Q: What does DD-RSH-CAM give for O vacancy in HgCdO2 (C2/m) (remark: further charges may be stable; The perfect crystal gains by a distortion that a defect or a carrier set off in another calculation, so it is probably unstable at 0 K, and these numbers are for the undistorted form)?
A: The PL FWHM (300 K, hole capture, initial charge 0) is 0.37 eV.

Task: estimate the r2SCAN with HSE06 band edges result for a scandium vacancy (V$_{Sc}$) in delafossite AgScO$_2$ (remark: further charges may be stable).
Answer: PL band width W(300 K) for electron capture by the -2 state 0.45 eV